Q: What does SCAN give for Si4C3Ge [Pm]?
A: The D(E) averaged from about 0.4 eV below to about 0.4 eV above E_F is 0.111 states/eV per atom.

Q: What does DFT (LDA) give for the As_Se defect (site 1 of 3) in TiSnSSe3 [Pm, no. 6] (16.7% As doping)?
A: The D(E) averaged from about 0.4 eV below to about 0.4 eV above E_F is 0.298 states/eV per atom.

Task: estimate the DFT (r2SCAN) result for the O_S defect in NbSnS2 [P63/mmc, no. 194] (6.25% O doping).
Answer: D(E) averaged from about 0.4 eV below to about 0.4 eV above E_F 0.256 states/eV per atom

Q: What does DFT (PBEsol) give for the Ni_Fe defect in Bi2RuFeO6 [R3, no. 146] (substituted fraction x = 1/4) (remark: not the ground state)?
A: The D(E) averaged from about 0.4 eV below to about 0.4 eV above E_F is 0.612 states/eV per atom, the degree of spin polarisation around E_F is 9.36 %, the net spin magnetic moment per cell is 11.82 μ_B and the largest single-site spin moment (m_max) is 3.345 μ_B.

Q: What does DFT (PBEsol) give for the Pt_Co defect (6-fold site) in Zr4Co7Si6 [Im-3m, no. 229] (substituted fraction x = 1/14) (remark: doubtful)?
A: The D(E) averaged from about 0.4 eV below to about 0.4 eV above E_F is 0.440 states/eV per atom.

Task: estimate the revTPSS result for the As_S defect (next to 2 Mo and 1 Re) in MoReS2Te2 [Imm2, no. 44] (substituted fraction x = 1/8).
Answer: D(E) averaged from about 0.4 eV below to about 0.4 eV above E_F 0.451 states/eV per atom

Q: What does MS2 give for the N_B defect in LuNi2B2C [I4/mmm, no. 139] (25% N doping) (remark: doubtful: the average over energy may be far from the value at the Fermi level itself, and can even change the other way)?
A: The D(E) averaged from about 0.4 eV below to about 0.4 eV above E_F is 0.405 states/eV per atom.

Task: estimate the DFT (PBEsol) result for a neutral Fe vacancy in FeAl2O4 [Fd-3m] (28-atom cell) (remark: doubtful: the average over energy may be far from the value at the Fermi level itself, and can even change the other way).
Answer: D(E) averaged from about 0.4 eV below to about 0.4 eV above E_F 0.190 states/eV per atom and degree of spin polarisation around E_F -42.77 %

Q: What does DFT (r2SCAN) give for D023 Pd3Tl (remark: doubtful)?
A: The D(E) averaged from about 0.4 eV below to about 0.4 eV above E_F is 0.377 states/eV per atom.

Q: What does DFT (PBEsol) give for the Ni_Pt defect (next to 2 Pd and 10 Pt) in Pt4Pd [C2/m, no. 12] (biaxially strained by +0.5% in the (001) plane ({311} in cubic notation), 8.33% replaced by nickel)?
A: The D(E) averaged from about 0.4 eV below to about 0.4 eV above E_F is 1.490 states/eV per atom, the degree of spin polarisation around E_F is -10.48 %, the net spin magnetic moment per cell is 2.216 μ_B and the largest single-site spin moment (m_max) is 0.776 μ_B.

Task: estimate the DFT (PBE) result for the La_Y defect in YScCo4B4 [P4/mmm, no. 123] (substituted fraction x = 1/4).
Answer: D(E) averaged from about 0.4 eV below to about 0.4 eV above E_F 0.452 states/eV per atom

Q: What does r2SCAN+D3(BJ) give for the Bi_Sn defect in Sn2GeSe6 [P-3m1, no. 164] (substituted fraction x = 1/8)?
A: The D(E) averaged from about 0.4 eV below to about 0.4 eV above E_F is 0.167 states/eV per atom.

Task: estimate the DFT (PBE) result for the Sb_Cu defect in a sheet of SnCuO2 (25% Sb doping) (remark: doubtful: the average over energy may be far from the value at the Fermi level itself, and can even change the other way).
Answer: D(E) averaged from about 0.4 eV below to about 0.4 eV above E_F 0.177 states/eV per atom

Q: What does DFT (PBE) give for the Si_Al defect (site 2 of 4) in IrAl [P3m1, no. 156] (biaxial ε_∥ = -3% on (0001), doping level 1/16)?
A: The D(E) averaged from about 0.4 eV below to about 0.4 eV above E_F is 0.548 states/eV per atom.

Q: What does DFT (LDA) give for the O_N defect in HfWN2 [P-6m2, no. 187] (25% O doping)?
A: The D(E) averaged from about 0.4 eV below to about 0.4 eV above E_F is 0.383 states/eV per atom.

Q: What does DFT (PBEsol) give for Ge3Si2C [P3m1, no. 156]?
A: The D(E) averaged from about 0.4 eV below to about 0.4 eV above E_F is 0.155 states/eV per atom.